According to GFN1-xTB (tight binding), a free-standing 2D crystal of WSSe (-0.5% equibiaxial in-plane strain) has a theoretical smallest direct gap of 2.205 eV.

At the HSE03 level, ordered Ta0.5Nb0.5VO5 [Pm, no. 6] shows a theoretical band gap of 2.4 eV.

At the PBEsol level, BeCd3S2Se2 [P3m1, no. 156] (-0.5% isotropic strain within the (11-20) plane) shows a lattice constant a of 4.018 Å, a lattice constant c of 13.39 Å, a density of 5.014 g/cm³, a mean distance to the nearest neighbour of 2.399 Å, a shortest distance from S to its first shell of neighbours of 2.069 Å and a longest distance from S to its first shell of neighbours of 2.508 Å.

According to PET-OMat-S (machine-learned potential), MgAl4 [R-3m, no. 166] has a lowest optical phonon at the zone centre (negative if imaginary) of 92.81 cm⁻¹.

According to r²SCAN+rVV10, graphane (CH) [P-3m1, no. 164] has a shear modulus (Hill average) of 72.35 GPa, a Young's modulus (Hill average) of 169.4 GPa, an elastic constant C11 of 576.5 GPa, an elastic constant C12 of 42.68 GPa and an elastic constant C13 of 3.56 GPa.

According to PBE, Ta2O5 [Cmmm, no. 65] (+3% strain along [100], no Poisson relaxation) (remark: doubtful) has an electron effective mass of 0.42 electron masses.

At the PBEsol level, Ta3NbO10 [Amm2] (at 3 GPa) shows a volume of 17 Å³ per atom.

At the rev-vdW-DF2 level, Sn2CdO3 [P4/nmm, no. 129] shows a volume of 19 Å³ per atom.